Calculated properties

With r2SCAN on r2SCAN+rVV10 geometries, we obtain for a Br atom (bonded to Si of the surface) of reacted HBr (split into Br (on Si) and H (on Si)) on bare Si(100) p(2×2) surface with tilted dimers (0.85 nm⁻² coverage) (remark: other products may be lower) a Bader charge on Br in the ground state of -0.68 e, a QTAIM charge of Br in the presence of the core hole, including the hole's charge of 0.03 e and a Bader electron gain ΔN of the adsorbate in response to core ionization (overestimates the transferred charge) of 0.29.
Calculations on a Br atom (bonded to 3 Ru of the surface) of reacted Br2 (split into 2 × Br (on Ru)) on Ru(0001) with 1 ML of H in fcc sites (0.99 nm⁻² coverage) with r2SCAN on r2SCAN+rVV10 geometries (remark: other products may be lower) yield a Bader charge on Br in the ground state of -0.25 e, a QTAIM charge of Br in the presence of the core hole, including the hole's charge of 0.09 e and a Bader electron gain ΔN of the adsorbate in response to core ionization (overestimates the transferred charge) of 0.70.
Calculations on a Br atom (in Br2HHfS; bonded to Hf; one of 2 alike) of the adsorbed product of the step O-HfBr3* + H2S → O-HfBr2(SH)* + HBr (earlier: HfBr4 binds at O-H and loses Br as HBr) on α-cristobalite SiO2(101) with 4.9 single silanols per nm² (coverage 0.61 per nm²) with r2SCAN on r2SCAN+rVV10 geometries (remark: the product may have lower forms) yield a Bader charge on Br in the ground state of -0.55 e, a QTAIM charge of Br in the presence of the core hole, including the hole's charge of 0.14 e, a Bader electron gain ΔN of the adsorbate in response to core ionization (overestimates the transferred charge) of 0.14 and a CLS_max − CLS_min for Br 3d5/2 over like atoms (initial state) of 0.29 eV.
Calculations on a Br atom (bonded to Si; one of 2 alike) of gaseous dibromosilane (SiH2Br2) (free molecule) with r2SCAN on r2SCAN+rVV10 geometries yield a Bader charge on Br in the ground state of -0.69 e and a QTAIM charge of Br in the presence of the core hole, including the hole's charge of 0.09 e.
Calculations on a Br atom (bonded to Ta; Br-Ta 2.42 Å; one of 3 alike) of gaseous tantalum pentabromide (TaBr5) (free molecule) with r2SCAN on r2SCAN+rVV10 geometries yield a Bader charge on Br in the ground state of -0.42 e and a QTAIM charge of Br in the presence of the core hole, including the hole's charge of 0.16 e.
With r2SCAN on r2SCAN+rVV10 geometries, we obtain for a Br atom (in Br2Ge; bonded to Ge, and to 3 Cu of the surface; one of 2 alike) of reacted GeBr4 (split into Br2Ge (on Cu) and 2 × Br (on Cu)) on bare Cu(111) surface (1.14 nm⁻² coverage) (remark: other products may be lower) a Bader charge on Br in the ground state of -0.44 e, a QTAIM charge of Br in the presence of the core hole, including the hole's charge of 0.01 e and a Bader electron gain ΔN of the adsorbate in response to core ionization (overestimates the transferred charge) of 0.72.
With DFT (r2SCAN), we obtain for Br substituting for Te at an intrinsic stacking fault (ISF) on (111) in cubic cadmium telluride (CdTe) (F-43m) (charge state +1) a Q_Bader(Br), site nearest the fault plane of -0.62 e, a distance between bromine and its closest atom, for Br on the site nearest the fault plane of 2.99 Å, a bromine Bader net charge away from the fault (bulk-like site) of -0.62 e and a nearest-neighbor distance of Br far from the fault of 2.984 Å.
Calculations on a Br atom (bonded to 3 Mo of the surface) of reacted HBr (split into Br (on Mo) and H (on Mo)) on Mo(110) with half a monolayer of O adsorbed at three-fold hollows in a (2×1) pattern (0.89 nm⁻² coverage) with r2SCAN on r2SCAN+rVV10 geometries (remark: other products may be lower) yield a Bader charge on Br in the ground state of -0.43 e, a QTAIM charge of Br in the presence of the core hole, including the hole's charge of 0.03 e and a Bader electron gain ΔN of the adsorbate in response to core ionization (overestimates the transferred charge) of 0.54.
Calculations on a Br atom (bonded to Hf of the surface; accepting an H bond from O) of reacted HfBr4 (split into Br3Hf (on Hf and O) and Br (on Hf)) on hydroxylated monoclinic HfO2(-111), with 2.3 terminal OH and 2.3 bridging OH per nm² (coverage 0.76 per nm²) with r2SCAN on r2SCAN+rVV10 geometries (remark: other products may be lower) yield a Bader charge on Br in the ground state of -0.64 e, a QTAIM charge of Br in the presence of the core hole, including the hole's charge of 0.09 e and a Bader electron gain ΔN of the adsorbate in response to core ionization (overestimates the transferred charge) of 0.21.
With r2SCAN on r2SCAN+rVV10 geometries, we obtain for a Br atom (bonded to 2 Ir of the surface; accepting an H bond from O) of reacted HBr (split into Br (on Ir) and H (on O)) on p(2×2)-O/Ir(111) (0.25 ML, fcc hollow) (0.98 nm⁻² coverage) (remark: other products may be lower) a Bader charge on Br in the ground state of -0.26 e, a QTAIM charge of Br in the presence of the core hole, including the hole's charge of 0.09 e and a Bader electron gain ΔN of the adsorbate in response to core ionization (overestimates the transferred charge) of 0.65.
With DFT (r2SCAN), we obtain for migration of the Br interstitial in cubic nickel monoaluminide (NiAl) (Pm-3m) (highest-energy transition state of 3D migration, Br with 2 Ni and 3 Al neighbors, host Al off-site) a Br Bader charge of -1.09 e and a volume of the Br atom's Bader basin of 17.9 Å3.
With r2SCAN on r2SCAN+rVV10 geometries, we obtain for a Br atom (bonded to Al; accepting an H bond from O; one of 3 alike) of intact adsorbed AlBr3 on hydroxylated α-Al2O3(0001) (15.3 bridging OH/nm²) (0.73 nm⁻² coverage) a Bader charge on Br in the ground state of -0.78 e, a QTAIM charge of Br in the presence of the core hole, including the hole's charge of 0.02 e, a Bader electron gain ΔN of the adsorbate in response to core ionization (overestimates the transferred charge) of 0.14 and a CLS_max − CLS_min for Br 3d5/2 over like atoms (initial state) of 0.17 eV.
Calculations on a Br atom (in Br3Si; bonded to Si; one of 2 alike) of reacted SiBr4 (split into Br3Si (on Ni and Si) and Br (on Si)) on bare NiSi (010) substrate (Pnma axes, b < a, c) (0.89 nm⁻² coverage) with r2SCAN on r2SCAN+rVV10 geometries (remark: the thin slab distorts; the surface is metastable, as it has a lower form; other products may be lower) yield a Bader charge on Br in the ground state of -0.65 e, a QTAIM charge of Br in the presence of the core hole, including the hole's charge of -0.01 e, a Bader electron gain ΔN of the adsorbate in response to core ionization (overestimates the transferred charge) of 0.60 and a CLS_max − CLS_min for Br 3d5/2 over like atoms (initial state) of 0.09 eV.
Calculations on a Br atom (bonded to Ga of the surface; accepting an H bond from O) of reacted HBr (split into Br (on Ga) and H (on O)) on amorphous InGaZnO4 with 6.9 OH per nm² (coverage 0.86 per nm²) with r2SCAN on r2SCAN+rVV10 geometries (remark: one small patch, and a learned potential made the glass; the surface is metastable, as it has a lower form; other products may be lower) yield a Bader charge on Br in the ground state of -0.59 e, a QTAIM charge of Br in the presence of the core hole, including the hole's charge of 0.14 e and a Bader electron gain ΔN of the adsorbate in response to core ionization (overestimates the transferred charge) of 0.27.